Formula; Symmetry; Method; ΔE_mix vs. P-4m2 GaAlAs2 and P-4m2 GaAlP2 [meV/atom]
GaAlAsP; I212121; PW91; 3.876